formula; method; remark; result
a-Al2Ca2O5/GaN; r²SCAN with hybrid band edges; a learned potential made the glass; hole barrier from GaN into Al2Ca2O5 1.343 eV
crystalline NiRu–a-Al2O3 interface, with 2 O/nm² at the interface; r²SCAN with HSE06 band edges; "a learned potential made the glass; doubtful"; Schottky barrier to the valence band 3.13 eV